DFT results

When the initial uptake of tricarbonyl(trimethylenemethane)ruthenium after the inhibitor acetic acid (100 Pa; a layer with a one-molecule gap in each cell wherever it stays) on a-Si3N4 with 4.3×10¹⁴ cm⁻² NH2 and 4.3×10¹⁴ cm⁻² NH versus a-SiO2 with 4.1×10¹⁴ cm⁻² OH (precursor partial pressure 10 Pa) is calculated with transition-state theory on ωB97M-V//r2SCAN+rVV10 (no better than guessing on published processes) (remark: r2SCAN+rVV10 missed its lab check on sticking probabilities; first steps on ideal surfaces, not a film's selectivity; one patch of a glass that a learned potential made; the limits are for a further step that takes 1 s or no time; the reference surface relaxed to a lower form; the slab has a lower form; this approach missed its lab check on selectivity; uptake on Si3N4 may be too low), the lower-bound estimate of the decadic logarithm of the uptake-rate ratio of Si3N4 to SiO2 at 250 °C is -0.6 and the upper limit of log10 of the uptake rate on Si3N4 over that on SiO2 at 250 °C is 1.7.
When rutile-phase TiO2 doped substitutionally with 2 Ga in place of Ti and interstitially with 2 H per 8 formula units (most stable ordering identified (P1), optimized at zero stress, undistorted rutile axes labeled so that a ≤ b) is calculated with DFT (PBEsol) (remark: not checked against measurements), the cell parameter a is 4.514 angstrom, the cell parameter along the b axis is 4.730 angstrom, the c-axis length is 2.945 angstrom, the unit-cell volume per formula unit (V/Z) is 31.42 Å³ and the maximum deviation of the cell angles from 90° is 1.7 degrees.
When a substitutional P impurity at the Al site in AlN (aluminum nitride) (neutral charge state) is calculated with PBEsol (partly with r2SCAN force constants) + T-matrix (remark: not checked against measurements), the phonon-scattering resonance frequency f_res is 3.7 THz.
When the band of the bend of NH bonded to Hf and Si (one mode per cell) at the reacting site after the step N-H* + Hf(NEtMe)4 → N-Hf(NEtMe)3* + HNEtMe on β-Si3N4(0001) with 6.0 NH2 and 6.0 NH per nm² (1.5 nm² cell) is calculated with r2SCAN+rVV10 (remark: not checked against measurements; the product may have lower forms), the IR band intensity per simulation cell (electric field along the surface normal) is 140 km/mol.
We ran r2SCAN on r2SCAN+rVV10 geometries on the reaction P-O + NH3 → P-NH2 + H-O of one molecule with one P-O bond in BPSG with an atomic ratio B:P:Si = 3:2:14 (modeled as Si28B6P4O75) (at a representative 1.56 Å P–O bond, attacked P coordinated by 4 O, leaving O by 1 P and 1 Si, P–O–Si angle 151°) (remark: not checked against measurements; the glass is a bond-switching model) and found that its insertion energy of the intact molecule from the gas phase to a site beside the bond in the empty glass is -0.13 eV.
We ran rev-vdW-DF2 on adsorbed SiBr4 on Si-terminated TaSi2(10-12) (remark: this method missed its lab check) and found that its adsorption energy E_ads (negative = bound) is -0.52 eV and its E_form (ref. HBr(g), SiH4(g), H2(g)) is -3.51 eV.
We ran DFT-LDA on Pca21-phase Hf0.5Zr0.5O2 doped with 3.12% Y and 3.12% Sc (cation-site basis) and containing 1.56% compensating O vacancies (O-site basis) (zero external stress, random alloy modelled by one Hf15Zr15YScO63 SQS) and found that its mean strain-clamped static permittivity, electronic plus ionic is 22.6, its κ along the long axis a (static, fixed strain) is 19.8, its ε22^S (static) is 24.2 and its static relative permittivity εr along the polar c-axis at constant strain is 23.7.
When PtCl2(CO)2 + SiH4 → Pt(SiH3)Cl(CO)2 + HCl (silylation, gas phase) is calculated with ωB97M-V//ωB97X-D3(BJ) (remark: not checked against measurements), the 298 K enthalpy of the transition structure for elementary step 2 of 2 on the singlet PES relative to infinitely separated reactants is 89.2 kJ mol⁻¹.
We ran r2SCAN+rVV10 on a free-standing (100) film of 6 cation layers cut from polar orthorhombic (Pca21) Hf0.5Zr0.5O2 (polar axis c, Hf and Zr in alternate planes, with 2 × (O added as a peroxide) on each face per 26 Å² cell) (remark: not checked against measurements) and found that its average bond length of 3-fold coordinated O at the positive polar surface is 2.09 angstrom, its mean Bader charge qB of μ_3-O at the surface on the positive side of the polarization is -1.31 e, its average bond length of 4-fold coordinated O at the positive polar surface is 2.23 angstrom, its mean Bader charge qB of μ_4-O at the surface on the positive side of the polarization is -1.35 e, its mean bond length of peroxide O bound to 1 cation (at the polarization's positive face) is 2.01 Å and its mean Bader charge of peroxide O bound to 1 cation (at the polarization's positive face) is -0.48 e.
We ran DFT (r2SCAN) on cubic InSb (indium antimonide) (space group No. 216) (under [110] uniaxial tensile stress) and found that its min. phonon freq. (20% tensile strain, small-supercell q-points, excl. Γ acoustic modes, imaginary if < 0) is 0.92 THz.
We ran DFT-LDA on Hf0.5Zr0.5O2 in the tetragonal P42/nmc structure with Yb replacing 6.25% of the cations, charge-balanced by vacancies on 1.56% of the O sites (zero external stress, random alloy modelled by one Hf15Zr15Yb2O63 SQS) (remark: the same calculation in r2SCAN+rVV10 missed its lab check) and found that its mean strain-clamped static permittivity, electronic plus ionic is 38.7, its smallest principal component of the clamped static dielectric tensor is 22.3, its second-largest principal static permittivity at constant strain is 44.6 and its highest principal component of the static clamped-strain permittivity is 49.1.
When the (21-31) twin boundary in hcp Ru with Si solute (solute coverage of one atom per 0.93 nm²) is calculated with DFT (r2SCAN) (remark: this method missed its lab check), the lowest segregation energy, referenced to a substitutional site in bulk Ru (negative values favour segregation) is -1.13 eV.
When interstitial Al in PtAl2 (space group Fm-3m) is calculated with DFT (r2SCAN) (remark: not checked against measurements), the effective defect formation energy in the stoichiometric compound at 300 °C is 0.50 eV.
We ran RPBE//rev-vdW-DF2 on Mo(C2H5)Cl3* dissociation to Mo(C2H4)Cl3* + H* at the (110) surface of molybdenum (remark: a bond is so stretched that an adsorbate may be little more than its pieces) and found that its transition-state energy relative to the adsorbed reactant is 0.85 eV.
When a Ru atom (bonded to 6 C, and to 2 Al and 2 Ru of the surface) of intact adsorbed (2,4-dimethylpentadienyl)(ethylcyclopentadienyl)ruthenium on RuAl(110) (clean surface) (adsorbed at a surface density of 1.00 × 10¹⁴ per cm²) is calculated with r2SCAN on r2SCAN+rVV10 geometries (remark: partly dissociated, with a bond stretched by over 18%), the ground-state q_Bader(Ru) is -0.12 e, the final-state partial charge on Ru from Bader analysis, including the charge of the core hole is -0.37 e and the screening electrons gained by the adsorbate with the core hole (Bader count, which overstates charge transfer) is 0.99.
When the gas-phase oxidative addition Ru(C2H5)Cp(CO) + CH3OH → RuH(C2H5)(CH3O)Cp(CO) is calculated with transition-state theory with Eckart tunneling on PBE0-D3(BJ)//ωB97X-D3(BJ) (remark: the same calculation in ωB97M-V missed its lab check on rates; may be far slower at low pressure), the log10 rate constant (cm3 molecule-1 s-1, 100 °C, high-P limit) is -27.6, the log10 rate constant (cm3 molecule-1 s-1, 200 °C, high-P limit) is -24.9, the log10 rate constant (cm3 molecule-1 s-1, 300 °C, high-P limit) is -23.1 and the log10 rate constant (cm3 molecule-1 s-1, 400 °C, high-P limit) is -21.8.
We ran transition-state theory on rev-vdW-DF2//r2SCAN+rVV10 on the reaction CH3O3S* + H2O → MeSO3H + OH* at a full inhibitor layer of methanesulfonic acid (bound by MeSO3H + OH* → CH3SO3* + H2O; 4.2 per nm²) on amorphous HfO2 surface bearing 6.7 OH groups per nm² (in-plane cell area 1.19 nm², pressure of the gas 10 Pa) (remark: r2SCAN+rVV10 missed its lab check on layers' densities and losses; a higher saddle may lie on the way; an upper limit; one patch of a glass that a learned potential made; the loss may only thin the layer) and found that its log10 of the site-normalized net reaction rate in s⁻¹ at 150 °C, with competing channels neglected is -18.8, its log10 of the site-normalized net reaction rate in s⁻¹ at 250 °C, with competing channels neglected is -15.0, its log10 of the site-normalized net reaction rate in s⁻¹ at 350 °C, with competing channels neglected is -12.4 and its log10 of the site-normalized net reaction rate in s⁻¹ at 450 °C, with competing channels neglected is -10.5.
When Ru_3 on clean InP(110) (lowest energy found, reactions with the surface allowed) is calculated with DFT (PBEsol) (remark: the same calculation in r2SCAN+rVV10 missed its lab check; an atom lies within the surface; it reacts with the surface, and a lower structure may well be missing), the Eb = [n E_adatom/slab − E_cluster/slab − (n − 1) E_slab]/n is 1.17 eV, the energy per atom relative to the bulk metal is 0.92 eV and the mean adsorption energy per atom relative to free atoms (positive = exothermic) is 6.84 eV.
When a C atom (bonded to 3 H and Al, and to Ti of the surface; one of 3 alike) of intact adsorbed AlMe3 on bare C54-phase TiSi2(001) (adsorbed at a surface density of 0.64 × 10¹⁴ per cm²) is calculated with PBEsol ΔSCF on r2SCAN+rVV10 geometries (remark: its lab check passed, but had no case like this; the thin slab distorts; the surface is metastable, as it has a lower form; a bond of the surface opens), the C 1s core-level binding energy relative to EF (calibrated against one experimental peak) is 284.16 eV.
We ran r2SCAN+rVV10//PBE0-D3(BJ) on the gas-phase reaction Al(N(CH3)2)2(Me-amd) → Al(N(CH3)2)(Me-amd) + N(CH3)2 (Me-amd: N,N'-dimethylacetamidinate) (remark: not checked against measurements) and found that its enthalpy of reaction at 298 K is 361.9 kJ mol⁻¹.
We ran rev-vdW-DF2 on the reaction Rh(CH2CHCH2)(CO)2* + H* → Rh(CO)2* + CH3CHCH2* on Rh(211) (remark: this method missed its lab check; the saddle is only one stage's, and another may be higher; DFT didn't follow the whole path) and found that its Ea relative to separately adsorbed reactants is 0.97 eV.
We ran r2SCAN-D4//ωB97X-D3(BJ) on gaseous ZnMe(tBu) (name: (tert-butyl)(methyl)zinc) (remark: not checked against measurements; more diffuse functions might bind the anion more; the ion is at best metastable) and found that its adiabatic electron affinity is -0.26 eV and its vertical electron detachment energy of the anion is 0.32 eV.
We ran r2SCAN-D4//PBE0-D3(BJ) on the gas-phase reaction Te(OtBu)2 → Te(OH)(OtBu) + Me2C=CH2 (remark: not checked against measurements) and found that its enthalpy of reaction at 298 K is 71.2 kJ mol⁻¹.
When Ge-doped GaAs (F-43m, 8.1×10²⁰ cm⁻³, 3.7% of Ga sites substituted) (periodic dopants in charge state q = 0, undoped lattice parameters from r2SCAN, w/o SOC) is calculated with TASK on r2SCAN geometries (remark: not checked against measurements; its carriers are neither clearly free nor bound; the conduction band edge is ill-defined), the ΔEC on doping, lowest sublevel of the split edge is -0.458 eV, the CB-edge spectral weight in the lowest split level is 36 %, the shift of the second-lowest split CBM level upon doping is 0.106 eV and the spectral weight of the second-lowest level of the split conduction band edge is 63 %.